Simulation summary

Calculations on the gas-phase abstraction Ru(CH3)Cp(CO)2 + CH3 → Ru(CH2)Cp(CO)2 + CH4 with PW6B95-D3(BJ)//ωB97X-D3(BJ) (remark: the same calculation in ωB97M-V missed its lab check on transition metals' reaction enthalpies) yield an enthalpy of reaction at 298 K of -26.0 kJ/mol.
With DFT (r2SCAN), we obtain for an O atom (bonded to 2 In and 2 Zn; 3.48 Å from the defect) at interstitial H (charge +1; as a hydroxyl; nearest metals Zn at 2.3 Å, Zn at 2.4 Å, Zn at 2.5 Å, In at 2.6 Å and Zn at 2.7 Å) in a-In-Zn-O (cation ratio In:Zn = 1:2) (remark: not checked against measurements; a learned potential made the glass; includes a lasting rearrangement of the glass; without the cell's charged background, about 0.2 eV higher per unit of positive charge; with the core hole its sign may differ) an initial-state O 1s binding energy relative to the average for oxygen in the defect-free film of 0.05 eV and an initial-state O 1s core-level binding energy shift relative to the same atom in the defect-free structure of -0.35 eV.
With DD-r²SCAN, we obtain for a complex of a Zr dopant on a Si site and a missing O atom (Zr_Si–v_O) in alpha-quartz SiO2 (spin state with total moment 0 μB for defect charge 0 and 1 μB for defect charge -1) a (−/0) acceptor level above the valence band of 8.45 eV and a (−/0) acceptor level below the conduction band of 2.13 eV.
With r²SCAN with HSE06 band edges, we obtain for a Mg dopant on a Si site (Mg_Si) in hafnon (HfSiO4) (under the most favourable growth conditions for the dopant, Δμ_Mg = -5.03 eV and Δμ_Si = -7.1 eV relative to the elemental phases) (remark: not converged with the cell's size; not checked against measurements) an E_form at the VBM (q = -2) of 8.43 eV and a formation energy with the Fermi level at midgap of 1.19 eV.
With r²SCAN+rVV10, we obtain for the reaction SiH4(g) + Cl* → SiH3* + HCl(g) (exchange with a surface group; the two bonds swap partners) at a surface Ge atom next to Si on Si(001)-2x1:Cl (surface supercell of 2.36 nm²) (remark: not checked against measurements; a higher saddle may lie on the way; other bonds change too; the saddle covers only a later part of the step; the saddle covers only part of the step) a reverse reaction barrier relative to the adsorbed product state of 1.13 eV.
Calculations on Nb on Zr's site next to interstitial O in monoclinic ZrO2 [P21/c] (in its lowest form at each charge) with DFT (r2SCAN) (remark: the supercell may bias an open shell's anisotropy; not checked against measurements) yield a lowest principal value of the elastic dipole tensor for q = -2, E_F = E_VBM (positive = expansive) of -3.0 eV, an intermediate principal component of the defect elastic dipole in charge state -2, Fermi energy at the valence-band maximum, positive for a defect that expands the host of 0.1 eV and a most positive principal value of the elastic dipole tensor for charge state -2, Fermi level pinned at the VBM (positive for an expansive defect) of 6.7 eV.
With r²SCAN+rVV10//rev-vdW-DF2, we obtain for atomic I adsorbed on Si-terminated PtSi(011) (axes b < a < c) precovered with 6.3 I per nm² (1.58 nm² cell) (remark: the same calculation in rev-vdW-DF2 missed its lab check on clean surfaces; the surface itself rearranges) an adsorption energy, with more negative values meaning stronger binding of -1.37 eV and a shift in adsorption energy vs. the clean surface (positive if weaker) of 1.51 eV.
Calculations on polar orthorhombic (Pca21) HfO2 with Y on 6.25% of the cation sites and V on 6.25% of the cation sites (zero stress, single Hf28Y2V2O64 SQS, single domain, axis 1 ∥ long axis, axis 3 ∥ P (fluorite reference)) with r²SCAN+rVV10 (remark: not checked against measurements; functionals disagree widely) yield an e33 of -1.22 C/m2.
With PBEsol ΔSCF on r²SCAN geometries, we obtain for Sn on Hf's site next to a vacancy of O in monoclinic HfO2 [P21/c] (charge -2, on the O site with 3 Hf at 2.04 to 2.14 Å, atom: Hf with 6 O at 2.05 to 2.27 Å, 2.0 Å from the defect) (remark: such values missed their lab check, which had only other elements; the frozen core may make Hf's shifts 10 to 20% too large; less sure, as charge may have moved towards the hole) a Hf 4f core-level shift relative to the perfect crystal of -0.70 eV.
With r²SCAN+rVV10, we obtain for the etch step (*N)2Si(OH)2 + H2O(g) → (*N)Si(OH)3 + *NH (H2O breaking the Si-N back bond; once the site has reacted with 1 H2O) on NH2/NH-terminated β-Si3N4(10-10) (4.5 NH2/nm², 4.5 NH/nm²) (in-plane cell area of 1.32 nm²) (remark: this method missed its lab check on barriers; a lower path may exist) an E(TS) − E(adsorbed reactants) of 2.30 eV, a relative TS energy (separated reactants = 0) of 1.64 eV and a reverse barrier of 1.92 eV.
With r²SCAN-D4//ωB97X-D3(BJ), we obtain for the gas-phase dissociative electron attachment e⁻ + LaCl2(NHtBu) → LaCl2 + NHtBu⁻ (remark: not checked against measurements) a thermochemical threshold at 0 K of 3.14 eV.
With DFT (PBEsol), we obtain for Zr [P63/mmc, No. 194] (sheared along [1-100] on (0001), cell otherwise free to relax) a true stress in shear at 17.5% strain of 2.52 GPa, a true stress in shear at 18.4% strain of 2.48 GPa, a true stress in shear at 19.2% strain of 2.40 GPa and a true stress in shear at 21% strain of 2.01 GPa.